pristine am-HfO₂ surface, surface O atom (bonded to H and 2 Hf; donating an H bond to O; 0.2 Å above the adsorbate-free surface's top heavy atom) beside reacted acetylacetone (enol) (split into C5H7O2 (on Hf) and H (on O)), coverage 0.84 per nm² by r²SCAN on r²SCAN+rVV10 geometries (remark: one small patch, and a learned potential made the glass; other products may be lower) -> Bader charge of O (ground state) -1.34 e, Bader charge of O (with the core hole, counting its charge) -0.81 e
tetragonal STO, Tc(Ti) defect, charge -1, spin 1, about C2h symmetry, nucleus: Ti with 6 O at 1.92 to 1.99 Å, 3.9 Å from the atom with the most spin, mean of 2 alike by r²SCAN on HSE06 geometries (remark: not checked against measurements; some of the distortion may be the host's own; the sign means little, as η is near 1) -> quadrupole coupling eQVzz/h of ⁴⁷Ti 1.92 MHz
corundum (aluminum oxide), C(O)-La(Al) pair, charge +1, spin 1/2, about C1 symmetry, nucleus: Al with 5 O at 1.83 to 1.98 Å and 1 C at 2.26 Å, 2.26 Å from the atom with the most spin by PBEsol on HSE06 geometries (remark: this charge is never the stable one) -> quadrupole coupling eQVzz/h of ²⁷Al -2.72 MHz, net spin on the atom (in its Voronoi cell) 0.059 electrons
aqueous oxidation of the Si-H bond of Si(OSiH3)(SiH3)2-H (a cluster model of silicon's native oxide) by peracetic acid with HF, 3 further explicit waters, etchant at 1 mol/L, its parts already together, multistep oxidation by ωB97M-V/C-PCM//B3LYP-D4 (remark: this method missed its lab check) -> Gibbs energy of the reactant complex relative to the separated reactants (25 °C) 30.4 kJ/mol, Gibbs energy of the first transition state relative to the separated reactants (Si-O forms and 3 H transfers, 25 °C) 89.7 kJ/mol, Gibbs energy of the intermediate relative to the separated reactants (adduct, 25 °C) 82.8 kJ/mol, Gibbs energy of the second transition state relative to the separated reactants (H-O forms, Si-H breaks, O-O breaks and 3 H transfers, 25 °C) 120.3 kJ/mol, Gibbs energy of the product complex relative to the separated reactants (25 °C) -417.9 kJ/mol
Si₂N₂O (disilicon dinitride oxide) (space group Cmc2₁), P(Si) defect, net spin 1 μB at charge -2 and 0 μB at charge -3, in a metastable form at charge -2 by DD-r²SCAN (remark: it has rearranged away from the named sites; one charge is never the lowest (negative U)) -> mass-weighted displacement ΔQ between the charge states (-2/-3) 2.07 amu^½ Å, largest displacement of an atom between the charge states (-2/-3) 0.27 Å
Q³ α-cristobalite SiO₂(101) surface (4.9 SiOH nm⁻²), band of the Si-O stretch of OH bonded to Si (mixed with the bend of OH bonded to Si; the lower in wavenumber of 2 such; one mode per cell) at the reacting site after the step O-H* + MoCl5 → O-MoCl4* + HCl, 1.6 nm² cell by r²SCAN+rVV10 (remark: the product may have lower forms) -> mean length of the stretching bonds 1.623 Å, Cartesian force constant between the bond's two atoms (along the bond) 27.1 eV/Å², share of the named motion in the band 42 %
OSG (SiCOH) with a Si-CH₂-Si to Si-O-Si ratio of 1:3 (Si₃₂C₁₆O₄₈H₃₂ cell), reaction Si-C + H2S → Si-SH + H-C of one molecule with one Si-C bond, lowest found in a search over such bonds by PBE0-D3(BJ) on r²SCAN+rVV10 geometries (remark: the same calculation in r2SCAN+rVV10 missed its lab check on reaction energies; the glass is a bond-switching model) -> reaction energy (from the free gas and the empty glass, negative if favourable) -0.74 eV
amorphous indium-zinc oxide (1:2 In:Zn), O atom (neighbours Zn at 1.97 Å (which has 4 O), Zn at 2.01 Å (4 O), In at 2.09 Å (5 O), In at 2.24 Å (5 O); 2.53 Å from the defect) at an O vacancy with one H 2.4 Å away (charge -1; as H on metal; the missing O was bonded to 2 In and 2 Zn; the metals nearest to the vacant site are In at 1.8 Å, Zn at 2.2 Å, In at 2.4 Å, Zn at 2.4 Å and Zn at 3.5 Å) by LAK ΔSCF on r²SCAN geometries (remark: not checked against measurements; a learned potential made the glass; it may ionize in a larger cell; metals trap two of the electrons, and in HSE06 such forms are almost never as stable as charge +1; without the cell's charged background, about 0.2 eV higher per unit of positive charge) -> core-level O 1s binding-energy shift (relative to its element's mean in the defect-free film) 0.28 eV
amorphous In-Ga-Zn oxide (In:Ga:Zn = 4:1:1), O atom (neighbours Zn at 2.02 Å (which has 5 O), Zn at 2.03 Å (5 O), In at 2.11 Å (5 O), In at 2.26 Å (6 O)), defect-free, quenched sample 7, 1 eV broadening, energy scale calibrated to ZnO's measured peak by r²SCAN with a full core hole (remark: such values missed their lab check; a learned potential made the glass) -> onset of the O K-edge absorption (where the cross-section reaches 0.25 Mb) 531.68 eV, centroid of the O K-edge absorption (over 528 to 548 eV) 538.43 eV, peak energy of the O K-edge absorption (1st of 3 peaks) 533.9 eV, peak energy of the O K-edge absorption (2nd of 3 peaks) 537.1 eV, peak energy of the O K-edge absorption (3rd of 3 peaks) 540.2 eV
SiC (silicon carbide) (space group F-43m), Si-site N at a perfect (undissociated) screw dislocation, Burgers vector 1/2⟨110⟩, line along ⟨110⟩, core structure: glide set, reconstructed with a double period, one defect per 12.3 Å of line by DFT (r2SCAN) -> distance from N to its nearest atom (in the bulk, charge +1) 1.68 Å, Löwdin charge of N (in the bulk, charge +1) 0.04 e
acidic Si–O hydrolysis (cluster: SiF₃-OSi(OH)₃, model for: SiO₂, etchant: aq. H₃O⁺), no further explicit waters, etchant at 1 mol/L, associative path by PBE0-D3(BJ)/SMD//B3LYP-D4 (remark: this method missed its lab check; with so few waters the separated reactants lie too high, so the etchant seems too reactive) -> Gibbs energy of the reactant complex relative to the separated reactants (25 °C) -0.4 kJ/mol, Gibbs energy of the first transition state relative to the separated reactants (Si-O forms and H transfer, 25 °C) 110.6 kJ/mol, Gibbs energy of the intermediate relative to the separated reactants (adduct, 25 °C) 71.2 kJ/mol, Gibbs energy of the second transition state relative to the separated reactants (Si-O breaks and H transfer, 25 °C) 72.7 kJ/mol, Gibbs energy of the product complex relative to the separated reactants (25 °C) 49.3 kJ/mol
SiH2Cl2 adsorbed on Ni-terminated δ-Ni2Si(100) (axes b < a < c) precovered with 22.9 Ni per nm², 1.05 nm² cell by r²SCAN+rVV10//rev-vdW-DF2 (remark: the same calculation in rev-vdW-DF2 missed its lab check on clean surfaces; may include the slab's own magnetism; an adsorbed state may be short-lived; it may split as it lands; it binds differently on the clean surface) -> change in adsorption energy from the clean surface (positive if weaker) 1.02 eV
amorphous In-Ga-Zn oxide (In:Ga:Zn = 1:2:1), In atom (with a share of the trapped electrons; neighbours O at 2.10, 2.19, 2.25 and 2.30 Å; nearest metal Ga at 2.67 Å; 1.52 Å from the defect) at an O vacancy with one H 3.5 Å away (charge -1; as H on metal; the missing O was bonded to 1 In and 2 Ga; the metals nearest to the vacant site are In at 1.5 Å, Ga at 1.7 Å, In at 2.6 Å, Ga at 2.9 Å and Ga at 3.2 Å) by LAK ΔSCF on r²SCAN geometries (remark: not checked against measurements; a learned potential made the glass; metals trap two of the electrons, and in HSE06 such forms are almost never as stable as charge +1; without the cell's charged background, about 0.2 eV higher per unit of positive charge) -> core-level In 3d binding-energy shift (relative to its element's mean in the defect-free film) -0.86 eV
near-interface Si vacancy in HfO₂/Si(001), 0.3 Å into the Si from interface 2, the lower (001) face of Si against HfO2, at a site bonded to 2 O + 2 Si by hybrid DFT (HSE06) (remark: one site in one model; includes a wider rearrangement of the stack; this method missed its lab check; includes rebonding) -> mass-weighted displacement ΔQ between the charge states (+2/0) 16.1 amu^½ Å
Bi_5 on clean ZrN(100), lowest flat-lying form by r²SCAN+rVV10 (remark: the flat form isn't level) -> shortest Bi-Bi distance within the cluster 3.00 Å, shortest distance to a surface N atom 2.32 Å, net Bader charge on the cluster -1.86 e, net Hirshfeld spin moment on the cluster 0.0 μB, adhesion energy against the free cluster frozen in this shape (positive if bound) 8.21 eV
h-BN (space group P63/mmc), C on B's site next to Mg on B's site, at the measured lattice, charge -1, spin 1/2, about C1 symmetry, nucleus: C with 3 N at 1.33 to 1.43 Å, part of the defect and with the most spin by r²SCAN on HSE06 geometries (remark: this charge is never the stable one) -> net spin on the atom (in its Voronoi cell) 0.454 electrons
NbP (niobium phosphide) (space group I4₁md), freestanding (112) thin film (t = 1.09 nm), 10 atomic layers, unlike faces with the top one Nb-terminated, with 3.4 O atoms/nm² adsorbed in an ordered layer on the top face, 300 K, current along [11-1] by DFT (r2SCAN) (remark: not checked against measurements; for the clean film: magnetic here, unlike the bulk, perhaps spuriously; for the clean film: functionals differ widely on its moments) -> ratio to the clean film's ballistic conductance (along the same crystal direction) 0.730
reaction HfCp2Cl2* + H* → HfCp2Cl* + HCl* on Hf/N-terminated HfN(100) by harmonic transition-state theory on RPBE//rev-vdW-DF2 (remark: only an estimate, as no saddle converged; a reactant or product has no intact minimum) -> log10 of the forward rate constant in s⁻¹ (200 °C, per site at unit coverages) -15.7, log10 of the forward rate constant in s⁻¹ (300 °C, per site at unit coverages) -10.8, log10 of the forward rate constant in s⁻¹ (400 °C, per site at unit coverages) -7.4
gas-phase dissociative electron attachment e⁻ + La(NH2)(OiPr)2 → La(OiPr)2 + NH2⁻ by ωB97M-V//ωB97X-D3(BJ) (remark: not checked against measurements) -> thermochemical threshold energy at 0 K 3.25 eV
hydrogenation of the surface acac ligand to Hacac* by NH₃*, leaving NH₂*, on Rh(100), Hacac: acetylacetone (enol), acac: acetylacetonate by rev-vdW-DF2 (remark: not checked against measurements) -> reaction energy (each species adsorbed separately) -0.20 eV
Al₆Re (space group Cmcm), 0.2 at.% excess Re by r²SCAN + transition-state theory with r²SCAN vibrations (remark: this method missed its lab check on diffusion in compounds; a lower path may exist) -> Arrhenius activation energy at 300 °C of the net-transport (not tracer) diffusivity of Re (along a) 2.32 eV, log10 of the net-transport (not tracer) diffusivity of Re in cm²/s at 100 °C (along a) -34.0, log10 of the net-transport (not tracer) diffusivity of Re in cm²/s at 300 °C (along a) -23.1, log10 of the net-transport (not tracer) diffusivity of Re in cm²/s at 400 °C (along a) -20.0, prefactor of the net-transport (not tracer) diffusivity of Re (along a) 0.002 cm²/s, activation volume of the net-transport (not tracer) diffusivity of Re (along a) -0.26 atomic volumes
HI* → H* + I* on tetragonal WSi₂(112), Si termination, I precoverage 6.4 nm⁻², 1.24 nm² cell by harmonic transition-state theory on RPBE//rev-vdW-DF2 (remark: the surface itself rearranges) -> log10 of the forward rate constant in s⁻¹ (200 °C) -0.4, log10 of the forward rate constant in s⁻¹ (300 °C) 1.8, log10 of the forward rate constant in s⁻¹ (400 °C) 3.4, log10 of the backward rate constant in s⁻¹ (300 °C, per site at unit coverages) 1.3, log10 of the reaction probability per collision from the gas (300 °C, if the layer doesn't block it) -13.6
ZrSi2 (space group Cmcm), free-standing 0.83 nm diameter [100] nanowire, 12 atoms per repeat, as Zr4Si8, 300 K, current along the wire by DFT (r2SCAN) (remark: not checked against measurements; partly reconstructed from the ideal cut) -> ballistic conductance 2.00 G₀, ballistic conductance per cross-sectional area 0.285 ×10¹⁵ S/m², ratio to the bulk's ballistic conductance per area 0.860, ratio to the bulk's conductivity (at the same constant relaxation time) 0.486
a-InGaZnO (In:Ga:Zn = 1:4:1), O atom (neighbours Ga at 1.93 Å (which has 5 O), Zn at 1.98 Å (4 O), Ga at 1.98 Å (5 O), Ga at 2.05 Å (5 O)), defect-free, quenched sample 7, 1 eV broadening, energy scale calibrated to ZnO's measured peak by r²SCAN with half a core hole (remark: not checked against measurements; a learned potential made the glass) -> peak cross-section of the O K-edge absorption (1st of 2 peaks) 1.35 Mb, peak cross-section of the O K-edge absorption (2nd of 2 peaks) 1.09 Mb
hydrogen interstitial defect in amorphous In-Al-Zn oxide of metal composition In:Al:Zn = 3:1:2, 154-atom sample no. 1, Fermi level at the conduction band minimum, against ½H2 by HISS (remark: a learned potential made the glass; not checked against measurements; includes a lasting rearrangement of the glass) -> formation energy at the most stable site (charge -1, as a hydroxyl beside two trapped electrons) -0.35 eV
clean platinum (111) surface, reaction TiCl4 → TiCl3* + Cl* (dissociative adsorption), 1.07 nm² cell by r²SCAN+rVV10 (remark: its electronic state is in doubt) -> zero-point correction to the activation barrier (from the adsorbed state) -0.01 eV, zero-point correction to the transition-state energy (relative to the separated reactants) 0.00 eV, zero-point correction to the adsorption energy before reaction 0.01 eV, zero-point correction to the reaction energy (from the separated reactants to the product) 0.00 eV
a-InGaZnO (In:Ga:Zn = 5:1:3), In atom (bonded to 5 O at 2.07 to 2.29 Å) (the higher in coupling of 2 such), defect-free, quenched sample 6 by r²SCAN with semicore states (remark: such values missed their lab check, which had only other elements; a learned potential made the glass) -> quadrupole coupling C_Q of ¹¹⁵In 218 MHz
bulk BP (F-43m) in which 1.56% of the phosphorus sites are occupied by selenium (impurity density 6.7×10²⁰ cm⁻³), periodic array of neutral dopants, at the undoped r2SCAN lattice, no spin-orbit coupling by TASK on r²SCAN geometries (remark: the same calculation in HSE06 missed its lab check) -> Fermi level above the valence band edge 1.656 eV, optical effective mass of the electrons 0.358 m_e, unscreened plasma energy 1.61 eV
SiH3SiHSiH3 adsorbed on Si-terminated TaSi2(10-12) precovered with 11.8 Si per nm², 1.53 nm² cell by r²SCAN+rVV10//rev-vdW-DF2 (remark: the same calculation in rev-vdW-DF2 missed its lab check on clean surfaces) -> formation energy (against SiH4(g) and H2(g)) -1.20 eV
gas-phase reaction In(guan) → In + guan, guan: N,N'-diisopropyl-2-dimethylamidoguanidinato by a collision-limit estimate on CCSD(T)//PBE0-D3(BJ) (remark: not checked against measurements; spin-orbit coupling is treated only roughly; the program warned about an electronic state) -> log10 of an upper bound on the high-pressure rate constant in s⁻¹ (200 °C) -18.4, log10 of an upper bound on the high-pressure rate constant in s⁻¹ (300 °C) -12.3, log10 of an upper bound on the high-pressure rate constant in s⁻¹ (400 °C) -7.9
an O vacancy near the interface of amorphous SiO2 on β-Ga2O3(-201), 1.3 Å into the amorphous SiO2 from interface 2, at a site bonded to 2 Si by TASK (remark: one site in one model; shallow levels aren't counted) -> stable charge with the Fermi level at the VBM of β-Ga2O3 2 e, stable charge with the Fermi level at the CBM of β-Ga2O3 0.00 e
SiClN(C(CH3)(NCH3))(CH3) adsorbed on Co/Si-terminated CoSi2(110) by r²SCAN+rVV10//rev-vdW-DF2 (remark: the same calculation in rev-vdW-DF2 missed its lab check) -> formation energy (against CH4(g), NH3(g), SiH4(g), HCl(g) and H2(g)) 1.82 eV